Within r2SCAN ΔSCF on r2SCAN+rVV10 geometries, a C atom (in C2H6N; bonded to 3 H and N; one of 2 alike) of reacted Sn(NMe2)4 (split into C6H18N3Sn (on Cu) and C2H6N (on Cu)) on bare Cu(100) slab (adsorbate coverage of 0.99 per nm²) (remark: not checked against measurements; other products may be lower) is found to have a core-level C 1s binding-energy shift (relative to C bonded to 3 H and N in gaseous Sn(NMe2)4, after adding the adsorbate-free surface's work function) of -1.57 eV, an initial-state part of the C 1s shift (relative to C bonded to 3 H and N in gaseous Sn(NMe2)4, after adding the adsorbate-free surface's work function) of 0.70 eV and a final-state (screening) part of the C 1s shift (relative to C bonded to 3 H and N in gaseous Sn(NMe2)4, after adding the adsorbate-free surface's work function) of -2.27 eV.
Within r2SCAN meta-GGA, a single In atom inserted into an amorphous SiCN:H network with 21 at.% H (in charge state +3, EF = (E_VBM + E_CBM)/2, averaged over the most favourable site per cell) (remark: not checked against measurements; the glass is a bond-switching model; the guest binds to a flaw of the glass in some cells; the glass settled further in some cells) is found to have a solution energy (against bulk In) of 3.97 eV and a solution energy (against a free In atom) of 1.57 eV.
Within r2SCAN+rVV10, the reaction Ti(OiPr)4 → Ti(OiPr)3* + OiPr* (dissociative adsorption) on bare Ge(100)-p(2×2), buckled-dimer reconstruction (1.28 nm² surface cell) is found to have a length of the new Ti-Ge bond in the product of 2.59 Å and a length of the new O-Ge bond in the product of 1.81 Å.
Within ωB97M-V/C-PCM//B3LYP-D4, the aqueous-phase reaction between HCl and Hf(OH)3(OHfF3) forming HfF3Cl and Hf(OH)4 (pure water as a continuum only, non-dissociated solutes at 1 mol/L) (remark: checked against only a few measurements) is found to have a Gibbs energy of reaction at 25 °C of 1.7 kJ/mol.
Within DD-RSH-CAM, Bi on Al's site in Al8SbAs7 in F-43m (an ordered alloy, on the 16e site with 4 As neighbours at a mean 2.48 Å) (remark: spin-orbit coupling matters here, and is left out; a charge may not be stable) is found to have a transition level above valence band (+2/+1) of 0.29 eV and a transition level below conduction band (+2/+1) of 1.49 eV.
Pbcn-phase HfO2 with Sr and W substituting 6.25% and 6.25% of the cations, respectively (relaxed lattice parameters and positions (zero stress), one Hf28Sr2W2O64 SQS, no configurational averaging) was studied in r2SCAN+rVV10, where its effective coordination number of O equals 2.7 and its mean bond length of O equals 2.066 Å.
An O atom (bonded to 3 Ga at 1.95 to 2.00 Å) in amorphous ternary oxide containing indium and gallium in a mole ratio of 1 to 5 (undefected host, quenched structure no. 4) was studied in r2SCAN with semicore states (remark: such values missed their lab check; a learned potential made the glass), where its quadrupole coupling C_Q of ¹⁷O equals 3.96 MHz.
An In atom (bonded to 4 O; to 6 O without the defect; 3.22 Å from the defect) at interstitial H (charge -1; as H on metal; nearest metals Zn at 1.6 Å, Ga at 1.8 Å, Ga at 2.6 Å, Ga at 3.2 Å and In at 3.2 Å) in In-Ga-Zn oxide (amorphous, 1:2:1 metal atomic ratio) was studied in LAK on r2SCAN geometries (remark: such values missed their lab check, which had only other elements; a learned potential made the glass; usually not the lowest form at this charge; includes a lasting rearrangement of the glass), where its quadrupole coupling C_Q of ¹¹⁵In equals 196 MHz.
Within r2SCAN+rVV10, the band of the antisymmetric N-H stretch of weakly hydrogen-bonded NH2 bonded to two Mo (one mode per cell) at the reacting site after the step NH3 → NH2* + H* (NH3 dissociates at a bond to H) on Mo(110), with half a layer of O in threefold hollows (2×1) (1.1 nm² cell) (remark: not checked against measurements; the product may have lower forms) is found to have an infrared intensity (per cell, field normal to the surface) of 0.5 km/mol.
Within HSE06 on r2SCAN geometries, cubic CdTe in F-43m (under uniaxial strain perpendicular to (110), in-plane lattice parameters fixed) (remark: past the first instability in r2SCAN; on a coarse k-mesh that may miss the band edges) is found to have a band gap (at r2SCAN's highest stress) of 0.98 eV.
Within PBE0-D3(BJ)//ωB97X-D3(BJ), the gas-phase adduct of GaF3 with PH3 preceding protonolysis to Ga(PH2)F2 and HF (total electron spin 0) (remark: not checked against measurements) is found to have an enthalpy at 298 K relative to the separated reactants of -91.5 kJ/mol.
Within r2SCAN meta-GGA, a Zn atom (bonded to 4 O; 3.28 Å from the defect) at interstitial H (charge -1; as H on metal; nearest metals Zn at 1.6 Å, Zn at 1.7 Å, Ga at 2.5 Å, Zn at 2.5 Å and Ga at 3.0 Å) in In-Ga-Zn oxide (amorphous, 2:1:3 metal atomic ratio) (remark: such values missed their lab check; a learned potential made the glass; usually not the lowest form at this charge) is found to have a quadrupole coupling C_Q of ⁶⁷Zn of 22.3 MHz and a field-gradient asymmetry η of 0.34.
the reaction IrH(CO)4* → Ir(CO)4* + H* on Ir(111) precovered with 5.8 CO per nm² (1.03 nm² cell) was studied in harmonic transition-state theory on r2SCAN+rVV10//rev-vdW-DF2 (remark: the same calculation in rev-vdW-DF2 missed its lab check on clean surfaces' barriers; the layer rearranges into a higher form than its reference, and a lower one may exist; an adsorbed state may be short-lived; it may split as it lands; only an estimate, as no saddle converged; may be too fast, as any rise to the separated fragments isn't counted), where its log10 of the forward rate constant in s⁻¹ (200 °C) equals 11.5, its log10 of the forward rate constant in s⁻¹ (300 °C) equals 11.9 and its log10 of the forward rate constant in s⁻¹ (400 °C) equals 12.1.
Within transition-state theory on rev-vdW-DF2//r2SCAN+rVV10, the reaction Al(CH3)3(g) + H* → Al(CH3)2* + CH4(g) (exchange with a surface group; the two bonds swap partners) at a surface Si atom on 4H-SiC(11-20) surface covered with H atoms (1.07 nm² supercell) (remark: not checked against measurements) is found to have a log10 of the rate of crossing the barrier in s⁻¹ (from the gas at 1 Torr, per free site, 1100 °C) of -2.7, a log10 of the rate of crossing the barrier in s⁻¹ (from the gas at 1 Torr, per free site, 1350 °C) of -2.0, a log10 of the rate of crossing the barrier in s⁻¹ (from the gas at 1 Torr, per free site, 1600 °C) of -1.5, a log10 of the rate constant of crossing the barrier in s⁻¹ (from the adsorbed state, 1100 °C) of 6.6, a log10 of the rate constant of crossing the barrier in s⁻¹ (from the adsorbed state, 1350 °C) of 7.5 and a log10 of the rate constant of crossing the barrier in s⁻¹ (from the adsorbed state, 1600 °C) of 8.2.
Ni(PF3)4 on Al/Ni-terminated NiAl(110) with 7.3 preadsorbed CH3 per nm² (surface cell area 1.64 nm²) was studied in RPBE//rev-vdW-DF2 (remark: the same calculation in rev-vdW-DF2 missed its lab check on clean surfaces), where its adsorption energy (negative if bound) equals 0.35 eV and its change in adsorption energy from the clean surface (positive if weaker) equals 0.17 eV.
the aqueous cleavage of the Zr-O bond of Zr(OH)3-OZr(OH)3 (a cluster model of ZrO2) by F⁻ (no further explicit waters, etchant at 1 mol/L, a path on which the metal first binds the new group) was studied in r2SCAN-D4/SMD//B3LYP-D4 (remark: this method missed its lab check; the change with temperature is unreliable; the metal has fewer neighbors than in many solids, so may react far more easily than its film; the metal may hold too few waters; with so few waters the barrier may be far off; ωB97M-V's barriers on metals are below measured ones; forms with a further bridge, which can be much lower, were left out), where its log10 of the Eyring rate per bond in s⁻¹ (80 °C, 1 mol/L of etchant) equals -0.3.
the formation of neutral [Sn(NO3)(OH)(H2O)] plus H2O and H⁺ from the [Sn(NO3)(H2O)3]⁺ cation in water (ligand, in any protonation state: nitrate) was studied in DLPNO-CCSD(T)/CBS//B3LYP-D4 plus ωB97M-V/SMD solvation with no outer waters and a literature proton hydration energy (remark: the same calculation in ωB97M-V/SMD missed its lab check; the method's mean absolute error on like measurements is 4.4 log units), where its pKa at 25 °C equals -0.7.
the reaction AlH2(acac)* → AlH2* + acac* on Al/Ru-terminated RuAl(110) (acac: acetylacetonate) was studied in rev-vdW-DF2 (remark: this method missed its lab check; only an estimate, as no saddle converged), where its activation barrier from the adsorbed reactant equals 2.40 eV and its energy of the transition state relative to the gas-phase reactant equals -1.37 eV.
Within HISS, a Si vacancy near the interface of HfO2/SiO2 on Si0.75Ge0.25(001) pseudomorphically strained to Si (distance 1.6 Å into Si0.75Ge0.25 from interface 4, (001) lower face of Si0.75Ge0.25 meeting SiO2, site coordinated by 4 Si) (remark: one site in one model; includes a wider rearrangement of the stack; not converged with the cell's size; the same calculation in HSE06 missed its lab check) is found to have a transition level above valence band of Si0.75Ge0.25 (0/-1) of 0.63 eV.
An O atom (neighbours In at 2.06 Å (which has 5 O), In at 2.11 Å (5 O), In at 2.14 Å (6 O)) in amorphous ternary oxide containing indium and gallium in a mole ratio of 1 to 1 (defect-free, melt-quenched sample 8, broadened by 1 eV, energy scale aligned to the experimental peak of ZnO) was studied in LAK with a full core hole on r2SCAN geometries (remark: not checked against measurements; a learned potential made the glass), where its peak cross-section of the O K-edge absorption (1st of 3 peaks) equals 1.05 Mb, its peak cross-section of the O K-edge absorption (2nd of 3 peaks) equals 0.60 Mb and its peak cross-section of the O K-edge absorption (3rd of 3 peaks) equals 0.74 Mb.
The complex formed by Si-site Mg and Si-site Mg in beta-Si3N4 in P63/m (charge-state-specific ground-state geometry) was studied in r2SCAN meta-GGA (remark: not checked against measurements), where its lowest principal value of the elastic dipole (positive if it expands the crystal) (charge -2, Fermi level at the valence band top) equals 16.9 eV, its middle principal value of the elastic dipole (positive if it expands the crystal) (charge -2, Fermi level at the valence band top) equals 24.2 eV and its highest principal value of the elastic dipole (positive if it expands the crystal) (charge -2, Fermi level at the valence band top) equals 33.8 eV.
TiBr4 adsorbed on the CH3-precovered, Si-terminated C54-TiSi2(111) surface (8.8 CH3/nm²) (surface cell area 1.36 nm²) was studied in rev-vdW-DF2 (remark: the surface itself rearranges; may include a further rebuilding of the surface), where its net Bader charge on the adsorbate equals -0.28 e, its work function change on adsorption equals 0.90 eV and its highest harmonic wavenumber of the adsorbate equals 374 cm-1.
Zr adatom on a free-standing GaSe monolayer containing a single top-layer Se vacancy (at the saddle point for penetration through the sheet) was studied in r2SCAN+rVV10, where its height above the sheet's mid-plane equals -3.72 Å, its Bader charge of Zr equals 1.23 e, its Hirshfeld moment of Zr equals 1.62 μB, its net spin moment equals 2 μB, its shortest Zr-Se distance equals 2.58 Å and its deformation energy of the sheet equals 2.19 eV.
A surface Si atom (bonded to 3 Si, and to C of the adsorbate; 2.0 Å below the adsorbate-free surface's top heavy atom) beside reacted AlMe2(OiPr) (split into C4H10AlClO (with Cl from the slab, with no bond to the surface) and CH3 (on Si)) on Si(111) slab with every first-layer Si singly terminated by Cl (adsorbate coverage of 0.87 per nm²) was studied in r2SCAN on r2SCAN+rVV10 geometries (remark: other products may be lower), where its Bader charge of Si (ground state) equals 1.02 e and its Bader charge of Si (with the core hole, counting its charge) equals -0.74 e.
Within r2SCAN meta-GGA, a Zn atom (bonded to 4 O; 3.22 Å from the defect) at an O vacancy holding one H (charge +1; as H on metal; the missing O was bonded to 1 Ga and 3 Zn; nearest metals Zn at 1.8 Å, Zn at 1.9 Å, Zn at 2.8 Å, Ga at 3.0 Å and Zn at 3.2 Å) in amorphous ternary oxide containing gallium and zinc in a mole ratio of 1 to 2 (remark: not checked against measurements; a learned potential made the glass; includes a lasting rearrangement of the glass; without the cell's charged background, about 0.2 eV higher per unit of positive charge; with the core hole its sign may differ) is found to have an initial-state Zn 1s binding-energy shift (relative to its element's mean in the defect-free film) of -0.15 eV and an initial-state Zn 1s binding-energy shift (relative to the same atom without the defect) of -0.03 eV.
one S atom on a free-standing graphene sheet with the six carbons of one ring removed was studied in r2SCAN+rVV10 (remark: barely checked against measurements), where its binding energy (at its deepest site, against the free atom, positive if bound) equals 7.32 eV and its energy relative to an adatom on the pristine sheet (at its deepest site) equals -6.75 eV.
Ar in an interstitial position in orthorhombic Si2CN4 in Aea2 was studied in r2SCAN with HSE06 band edges (remark: the carriers may be the host's own; a lower state may be missing; a charge may not be stable; the host's gap may be too narrow), where its transition level above valence band (0/-2) equals 4.69 eV and its transition level below conduction band (0/-2) equals 1.08 eV.
Within r2SCAN meta-GGA, titanium at the coincidence interface joining Ir(111) to bcc Ta(110) (most favourable solute site, one atom per 0.77 nm² of interface, 6:5 surface-cell matching, twisted by 19.5°, Ta lattice strained 0.8% and -1.3%) (remark: an idealized interface, with no sites tried inside the Ta) is found to have a shortest Ti-Ir distance from the solute of 2.64 Å, a Bader charge of the Ti solute of 1.61 e, a Hirshfeld magnetic moment of the Ti solute of 0.00 μB and a Voronoi volume of the Ti solute of 14.1 Å³.
K in an interstitial position in fluorite CaF2 was studied in r2SCAN meta-GGA (remark: this charge state isn't settled), where its distance from the K atom to its nearest neighbour, F (charge 0) equals 2.37 Å.
Within harmonic transition-state theory on optB88-vdW//rev-vdW-DF2, CH3C(C)NCCH2* dissociating to CH3CC* + CH2CN* on Al/Cu-terminated η2 CuAl(001) in the b < c < a axis convention (remark: the same calculation in rev-vdW-DF2 missed its lab check on barriers) is found to have a log10 of the forward rate constant in s⁻¹ (200 °C) of 1.1, a log10 of the forward rate constant in s⁻¹ (300 °C) of 3.5, a log10 of the forward rate constant in s⁻¹ (400 °C) of 5.1 and a log10 of the backward rate constant in s⁻¹ (300 °C, per site at unit coverages) of 0.5.
Within PBEsol on r2SCAN geometries, vacancy-mediated migration of Ca in cubic TaC in Fm-3m (occupying the Ta lattice site, associated with a missing Ta atom) (remark: the same calculation in r2SCAN missed its lab check; a saddle isn't fully relaxed) is found to have an activation energy of diffusion at a fixed vacancy concentration of 5.85 eV.
Within r2SCAN meta-GGA, B-site Fe in monoclinic Al7BN8 in Cm (ordered alloy) is found to have a distance from the Fe atom to its nearest neighbour, N (charge +2) of 1.84 Å, a displacement of the Fe atom from the lattice site (charge +2) of 0.11 Å, a distance from the Fe atom to its nearest neighbour, N (charge +1) of 1.88 Å, a displacement of the Fe atom from the lattice site (charge +1) of 0.10 Å, a distance from the Fe atom to its nearest neighbour, N (charge -1) of 2.05 Å and a displacement of the Fe atom from the lattice site (charge -1) of 0.10 Å.